First-principles data

Compound & Space group & Method & Result \\
\hline
CaTi₂O₅ & #63 & r²SCAN & ρ_calc 3.56 g/cm^3; crystal binding energy relative to isolated atoms 6.54 eV atom⁻¹ \\
elpasolite Rb₂NaCrF₆ & - & r2SCAN+U & ρ_calc 4.04 g/cm^3 \\
Zn₁₅PdTe₁₅ & #25 & r²SCAN & ρ_calc 5.74 g/cm^3; formation energy with respect to competing phases 39 meV atom⁻¹; crystal binding energy relative to isolated atoms 2.47 eV atom⁻¹ \\
Nb2CCl2 & P-3m1 & r2SCAN+rVV10 & ρ_calc 5.24 g/cm^3; formation energy with respect to competing phases -20 meV atom⁻¹; crystal binding energy relative to isolated atoms 6.03 eV atom⁻¹; electronic density of states at the Fermi level N(EF) 0.31 per eV per atom \\
Tl2OsO5 & P63/m & r²SCAN & ρ_calc 8.25 g/cm^3; formation energy with respect to competing phases -38 meV atom⁻¹; crystal binding energy relative to isolated atoms 4.33 eV atom⁻¹ \\
ZrIr₂Zn & #12 & r²SCAN & ρ_calc 14.41 g/cm^3; crystal binding energy relative to isolated atoms 6.06 eV atom⁻¹; electronic density of states at the Fermi level N(EF) 0.32 per eV per atom \\
GeSi3 & Pmma & r2SCAN+rVV10 & ρ_calc 3.15 g/cm^3; formation energy with respect to competing phases 6 meV atom⁻¹; crystal binding energy relative to isolated atoms 4.62 eV atom⁻¹ \\
CuMoSBr & #176 & r²SCAN & ρ_calc 4.75 g/cm^3; crystal binding energy relative to isolated atoms 3.95 eV atom⁻¹; electronic density of states at the Fermi level N(EF) 0.444 per eV per atom \\
TlBO₂ & #62 & r2SCAN+rVV10 & ρ_calc 6.92 g/cm^3; formation energy with respect to competing phases 65 meV atom⁻¹; crystal binding energy relative to isolated atoms 5.51 eV atom⁻¹ \\
Th₅N₆ & #12 & r²SCAN & ρ_calc 10.88 g/cm^3; formation energy with respect to competing phases 66 meV atom⁻¹; crystal binding energy relative to isolated atoms 7.05 eV atom⁻¹; electronic density of states at the Fermi level N(EF) 0.22 per eV per atom \\
KBa₇Bi₃Se₃ & #146 & r2SCAN+rVV10 & ρ_calc 5.73 g/cm^3; formation energy with respect to competing phases 57 meV atom⁻¹; crystal binding energy relative to isolated atoms 3.88 eV atom⁻¹ \\
AgIrO₃ & #216 & r²SCAN & ρ_calc 9.05 g/cm^3; formation energy with respect to competing phases 23 meV atom⁻¹; crystal binding energy relative to isolated atoms 4.30 eV atom⁻¹; electronic density of states at the Fermi level N(EF) 0.37 per eV per atom \\
CsBa₇Cu₄(AsO₄)₇(SO₄) & #6 & r2SCAN+U & ρ_calc 4.41 g/cm^3 \\
Ba₈Ca₂V₆O₂₅ & #143 & r²SCAN & ρ_calc 4.53 g/cm^3; formation energy with respect to competing phases 37 meV atom⁻¹; crystal binding energy relative to isolated atoms 6.02 eV atom⁻¹ \\
Bi8Al2CrSi9O36 & Pm & r²SCAN & ρ_calc 5.49 g/cm^3; formation energy with respect to competing phases 30 meV atom⁻¹; crystal binding energy relative to isolated atoms 5.45 eV atom⁻¹ \\
LiAg3O4 & P21/c & r²SCAN & ρ_calc 6.60 g/cm^3; formation energy with respect to competing phases 15 meV atom⁻¹; crystal binding energy relative to isolated atoms 3.21 eV atom⁻¹ \\
K₅Mo₄SbO₁₆ & #2 & r²SCAN & ρ_calc 3.68 g/cm^3; formation energy with respect to competing phases 4 meV atom⁻¹; crystal binding energy relative to isolated atoms 5.05 eV atom⁻¹ \\
W₃Al₂Si₄ & #5 & r²SCAN & ρ_calc 9.54 g/cm^3; formation energy with respect to competing phases -1 meV atom⁻¹; crystal binding energy relative to isolated atoms 5.80 eV atom⁻¹; electronic density of states at the Fermi level N(EF) 0.37 per eV per atom \\
AcSn₃ & #194 & r²SCAN & ρ_calc 8.05 g/cm^3; formation energy with respect to competing phases 16 meV atom⁻¹; crystal binding energy relative to isolated atoms 3.81 eV atom⁻¹; electronic density of states at the Fermi level N(EF) 0.46 per eV per atom \\
Cs2Ba2TiNb2O10 & Cmcm & r²SCAN & ρ_calc 5.83 g/cm^3; formation energy with respect to competing phases -1 meV atom⁻¹; crystal binding energy relative to isolated atoms 6.03 eV atom⁻¹ \\
Zn₂BeSe₃ & #9 & r²SCAN & ρ_calc 5.03 g/cm^3; formation energy with respect to competing phases 11 meV atom⁻¹; crystal binding energy relative to isolated atoms 3.26 eV atom⁻¹ \\
Zr₃O₃N₂ & #63 & r²SCAN & ρ_calc 5.06 g/cm^3; formation energy with respect to competing phases 7 meV atom⁻¹; crystal binding energy relative to isolated atoms 7.30 eV atom⁻¹ \\
Ti₂Ir₃Al & #12 & r²SCAN & ρ_calc 13.35 g/cm^3; crystal binding energy relative to isolated atoms 6.74 eV atom⁻¹; electronic density of states at the Fermi level N(EF) 0.372 per eV per atom \\
BaScON & #129 & r2SCAN+rVV10 & ρ_calc 5.32 g/cm^3; formation energy with respect to competing phases 82 meV atom⁻¹; crystal binding energy relative to isolated atoms 5.98 eV atom⁻¹ \\
Mg₁₁V₁₀O₂₁ & #164 & r²SCAN & ρ_calc 4.60 g/cm^3; formation energy with respect to competing phases 22 meV atom⁻¹; crystal binding energy relative to isolated atoms 5.59 eV atom⁻¹ \\
CaFeTiSb₂(PO₄)₆ & #146 & r2SCAN+U & ρ_calc 3.55 g/cm^3; formation energy with respect to competing phases 24 meV atom⁻¹ \\
PdPtCdPb & #63 & r²SCAN & ρ_calc 13.32 g/cm^3; crystal binding energy relative to isolated atoms 3.70 eV atom⁻¹; electronic density of states at the Fermi level N(EF) 0.378 per eV per atom \\
Ag₂Ir₂O₇ & #227 & r²SCAN & ρ_calc 9.25 g/cm^3; formation energy with respect to competing phases -20 meV atom⁻¹; crystal binding energy relative to isolated atoms 4.22 eV atom⁻¹; electronic density of states at the Fermi level N(EF) 0.72 per eV per atom \\
Hf3TaPd5 & P4/nmm & r²SCAN & ρ_calc 13.33 g/cm^3; formation energy with respect to competing phases 23 meV atom⁻¹; crystal binding energy relative to isolated atoms 5.97 eV atom⁻¹; electronic density of states at the Fermi level N(EF) 0.59 per eV per atom \\
Nb₃₁C₃₂ & #221 & r²SCAN & ρ_calc 7.56 g/cm^3; formation energy with respect to competing phases 60 meV atom⁻¹; crystal binding energy relative to isolated atoms 7.59 eV atom⁻¹; electronic density of states at the Fermi level N(EF) 0.35 per eV per atom \\
K2CaHgF6 & R3 & r²SCAN & ρ_calc 3.94 g/cm^3; formation energy with respect to competing phases 46 meV atom⁻¹; crystal binding energy relative to isolated atoms 3.87 eV atom⁻¹ \\
Ca₃MgTe₄ & #139 & r²SCAN & ρ_calc 4.37 g/cm^3; formation energy with respect to competing phases 48 meV atom⁻¹; crystal binding energy relative to isolated atoms 3.79 eV atom⁻¹ \\